{"formula": "Y3Sb2Se", "sg": "Immm, orthorhombic", "xc": "r²SCAN+rVV10", "resistivity–mean free path product along the worst axis [×10⁻¹⁶ Ω m²]": 28.0}
{"formula": "InAu3Cu4", "sg": "Pmma, orthorhombic", "xc": "r²SCAN", "unscreened plasma frequency [eV]": 6.96, "r.m.s. Fermi speed [×10⁵ m/s]": 9.85, "product of resistivity and mean free path [×10⁻¹⁶ Ω m²]": 10.6, "ħω_p,min [eV]": 6.56, "maximum plasma frequency [eV]": 7.20, "product of bulk resistivity and mean free path (ρ0λ) along the optimal axis [×10⁻¹⁶ Ω m²]": 10.1}
{"formula": "CdCaTl2F6", "sg": "P4/mmm, tetragonal", "xc": "r²SCAN", "electron effective mass [m₀]": 0.54}
{"formula": "Bi2In6Rh", "sg": "P-62m, hexagonal", "xc": "r²SCAN+rVV10", "normalized first moment of the occupied Bi 6s projected density of states about EF [eV]": -10.77, "Bi 6p orbital occupancy per atom": 3.2, "normalized first moment of the occupied Bi 6p projected density of states about EF [eV]": -2.96}